Computed values

r²SCAN+rVV10 gives Al₂Ge₇Se [I4̄m2] an enthalpy of formation of -0.14 eV atom⁻¹.
r²SCAN+rVV10 predicts that MgHgTe₂ [R3m] has a ρ of 5.86 g cm⁻³, a decomposition energy (negative if stable) of 11 meV per atom and a cohesive energy of 2.48 eV atom⁻¹.